As₂Au₃Rb₃ (R3̄m)
functional: r2SCAN+rVV10 shifted to the HSE06 gap
static refractive index n(0): 2.81
high-frequency dielectric constant ε∞: 7.88
real refractive index (589 nm): 3.53
birefringence Δn at long wavelengths: 0.175
double refraction for 589 nm light: 0.580
photon energy at which the direct absorption coefficient reaches 1 μm⁻¹: 1.91 eV

Cl₂O₁₁Te₄Zr₂ (P1̄)
functional: r2SCAN+rVV10 shifted to the HSE06 gap
static refractive index n(0): 2.07
high-frequency dielectric constant ε∞: 4.29
real refractive index (589 nm): 2.14
birefringence Δn at long wavelengths: 0.182
double refraction for 589 nm light: 0.210
Abbe number Vd: 23

Br₆HgKTb (P3̄1c)
functional: r2SCAN+rVV10 shifted to the HSE06 gap
static refractive index n(0): 1.88
high-frequency dielectric constant ε∞: 3.54
real refractive index (589 nm): 1.95
birefringence Δn at long wavelengths: 0.034
double refraction for 589 nm light: 0.047
Abbe number Vd: 18

C₁₂H₂₀Cl₂N₂OPt (P1̄)
functional: r2SCAN+rVV10 shifted to the HSE06 gap
static refractive index n(0): 1.77
high-frequency dielectric constant ε∞: 3.13
real refractive index (589 nm): 1.81
birefringence Δn at long wavelengths: 0.160
double refraction for 589 nm light: 0.179
Abbe number Vd: 29